DFT (r2SCAN) predicts that tetragonal NiPtTaTi (P4mm) has a D(E_F) with spin-orbit interaction of 0.53 per eV per atom and a binding energy per atom relative to free atoms (SOC included) of 6.01 eV per atom.